Calculated properties

* ScZrGa2Ge2 [Amm2, No. 38], (010) slab, slab thickness = 7.7 Å: r2SCAN meta-GGA E_surf 1.21 J m-2
* CoPtSi4 [R-3m, No. 166], neutral Pt self-interstitial, 24 atoms per supercell, pure elements as reference: GGA-PBE (remark: doubtful: it includes the strain energy of another functional's geometry) E_form 2.74 eV